First-principles data

r2SCAN+rVV10 run on C₆H₈ClCuN₂ (C2/c) finished: occupation n_2p per N atom = 3.2, barycentre of the filled part of the N 2p band referenced to the valence band edge Ev = -5.79 eV, occupation n_1s per H atom = 0.6, barycentre of the filled part of the H 1s band referenced to the valence band edge Ev = -6.22 eV, occupation n_3d per Cu atom = 9.7, barycentre of the filled part of the Cu 3d band referenced to the valence band edge Ev = -0.95 eV